{"formula": "gaseous GeH2Et", "case": "name: ethyldihydridogermanium", "xc": "binary-encounter-Bethe (BEB) theory on G0W0 levels//ωB97X-D3(BJ)", "remark": "this method missed its lab check", "peak electron-impact TICS [Å²]": 10.8}
{"formula": "gaseous Mg(SMe)2", "case": "name: bis(methanethiolato)magnesium", "xc": "binary-encounter-Bethe (BEB) theory on G0W0 levels//ωB97X-D3(BJ)", "remark": "this method missed its lab check", "peak electron-impact TICS [Å²]": 18.0}
{"formula": "gaseous InCl2I", "case": "name: dichloroiodoindium", "xc": "binary-encounter-Bethe (BEB) theory on G0W0 levels//ωB97X-D3(BJ)", "remark": "this method missed its lab check", "peak electron-impact TICS [Å²]": 15.7}
{"formula": "gaseous FeI2(CO)4", "case": "name: tetracarbonyldiiodoiron", "xc": "binary-encounter-Bethe (BEB) theory on G0W0 levels//ωB97X-D3(BJ)", "remark": "not checked against measurements", "peak electron-impact TICS [Å²]": 25.2, "electron kinetic energy at the ionisation cross-section peak (E_peak) [eV]": 78}
{"formula": "gaseous SiH(NHMe)", "case": "name: hydrido(methylamido)silicon", "xc": "binary-encounter-Bethe (BEB) theory on G0W0 levels//ωB97X-D3(BJ)", "remark": "this method missed its lab check", "peak electron-impact TICS [Å²]": 9.79}
{"formula": "gaseous B(OiPr)2", "case": "name: diisopropoxoboron", "xc": "binary-encounter-Bethe (BEB) theory on G0W0 levels//ωB97X-D3(BJ)", "remark": "this method missed its lab check", "peak electron-impact TICS [Å²]": 22.4}
{"formula": "gaseous TiCpBr", "case": "name: bromo(cyclopentadienyl)titanium", "xc": "binary-encounter-Bethe (BEB) theory on G0W0 levels//ωB97X-D3(BJ)", "remark": "not checked against measurements", "peak electron-impact TICS [Å²]": 20.3, "electron kinetic energy at the ionisation cross-section peak (E_peak) [eV]": 68}
{"formula": "gaseous ZrOI", "case": "name: iodooxozirconium", "xc": "binary-encounter-Bethe (BEB) theory on G0W0 levels//ωB97X-D3(BJ)", "remark": "not checked against measurements", "peak electron-impact TICS [Å²]": 12.9, "electron kinetic energy at the ionisation cross-section peak (E_peak) [eV]": 60}
{"formula": "gaseous CH2=C=CH2", "case": "name: allene", "xc": "binary-encounter-Bethe (BEB) theory on G0W0 levels//ωB97X-D3(BJ)", "remark": "this method missed its lab check", "peak electron-impact TICS [Å²]": 7.50}
{"formula": "gaseous Co(MeCp)2", "case": "name: bis(methylcyclopentadienyl)cobalt", "xc": "binary-encounter-Bethe (BEB) theory on G0W0 levels//ωB97X-D3(BJ)", "remark": "not checked against measurements", "peak electron-impact TICS [Å²]": 34.8, "electron kinetic energy at the ionisation cross-section peak (E_peak) [eV]": 76}
{"formula": "gaseous Te(SiMe3)", "case": "name: (trimethylsilyl)tellurium", "xc": "binary-encounter-Bethe (BEB) theory on G0W0 levels//ωB97X-D3(BJ)", "remark": "this method missed its lab check", "peak electron-impact TICS [Å²]": 19.2}
{"formula": "gaseous TeCl(NHMe)", "case": "name: chloro(methylamido)tellurium", "xc": "binary-encounter-Bethe (BEB) theory on Hartree-Fock orbitals with an ωB97M-V threshold", "remark": "this method missed its lab check", "peak electron-impact TICS [Å²]": 13.0}
{"formula": "gaseous GaH2(OH2)", "case": "name: aquadihydridogallium", "xc": "binary-encounter-Bethe (BEB) theory on Hartree-Fock orbitals with an ωB97M-V threshold", "remark": "this method missed its lab check", "peak electron-impact TICS [Å²]": 6.60}
{"formula": "gaseous WPhF5", "case": "name: pentafluoro(phenyl)tungsten", "xc": "binary-encounter-Bethe (BEB) theory on G0W0 levels//ωB97X-D3(BJ)", "remark": "not checked against measurements", "peak electron-impact TICS [Å²]": 22.8, "electron kinetic energy at the ionisation cross-section peak (E_peak) [eV]": 91}
{"formula": "gaseous Ge(OH)(Me-amd)", "case": "name: (N,N'-dimethylacetamidinato)(hydroxo)germanium", "xc": "binary-encounter-Bethe (BEB) theory on Hartree-Fock orbitals with an ωB97M-V threshold", "remark": "this method missed its lab check", "peak electron-impact TICS [Å²]": 18.8}
{"formula": "gaseous Ni(CNMe)", "case": "name: (methyl isocyanide)nickel", "xc": "binary-encounter-Bethe (BEB) theory on G0W0 levels//ωB97X-D3(BJ)", "remark": "not checked against measurements", "peak electron-impact TICS [Å²]": 13.5, "electron kinetic energy at the ionisation cross-section peak (E_peak) [eV]": 88}